DFT results

Calculations on an O atom (neighbours Zn at 1.96 Å (which has 4 O), In at 2.15 Å (5 O), In at 2.16 Å (5 O), Zn at 2.36 Å (6 O); H at 2.26 Å; 2.26 Å from the defect) at interstitial H (charge 0; as H on metal; nearest metals Zn at 1.7 Å, Zn at 1.8 Å, In at 2.4 Å, Zn at 2.5 Å and In at 3.2 Å) in amorphous InGaZnO4 with r2SCAN (remark: a learned potential made the glass; this form is never the stable one in HSE06) yield an isotropic component of the ¹⁷O hyperfine tensor of -40.0 MHz, a smallest-magnitude ¹⁷O A-tensor principal component of -10.0 MHz, a principal ¹⁷O hyperfine coupling constant of intermediate magnitude of -10.0 MHz and a principal value of A(¹⁷O) with the largest magnitude of -100 MHz.